Simulation summary

With HSE06 hybrid DFT, we obtain for In3Se in R-3m (remark: doubtful: it includes the strain energy of another functional's geometry) a formation enthalpy of -0.21 eV/atom.